[harmonic transition-state theory on RPBE//rev-vdW-DF2] reaction HfH(cyclo[CCHCHCHCH])Cp(NH)Cl* → HfH(cyclo[CCHCHCHCH])(NH)Cl* + (Cp)* on Hf/N-terminated HfN(100): log10 of the forward rate constant in s⁻¹ (200 °C) = -4.6, log10 of the forward rate constant in s⁻¹ (300 °C) = -1.5, log10 of the forward rate constant in s⁻¹ (400 °C) = 0.7, log10 of the backward rate constant in s⁻¹ (300 °C, per site at unit coverages) = 0.4
[PBEsol + Landauer transport] Mn at the Σ9 (221)[1-10] symmetric tilt grain boundary in fcc Rh, substituting for Rh, 2.31 solute atoms per nm² (remark: the same calculation in r2SCAN missed its lab check on pure metals' clean boundaries; what a magnetic solute adds depends strongly on the functional; may not be converged): specific resistance added to the clean boundary's = 0.065 fΩ m², specific resistance = 0.473 fΩ m², mean electron reflection probability = 51.5 %, Landauer conductance per area = 1.089 ×10¹⁵ S/m²
[DFT (r2SCAN)] SiO2/Si0.75Ge0.25(001) strained to Si, Si dangling bond (backed by two Si and one Ge, a centre of the Pb family) with added Br near the interface, 0.9 Å into the Si0.75Ge0.25 from interface 1 (remark: one site in one model; shallow levels aren't counted; a lower structure may be missing): stable charge across the gap of Si0.75Ge0.25 = 0.00 e
[CCSD(T)//ωB97X-D3(BJ)] dissociative electron ionisation of isolated W(CO)3(N2) (products: W(CO)2(N2), CO⁺, 2 e⁻) (remark: not checked against measurements): thermochemical threshold energy at 0 K = 16.37 eV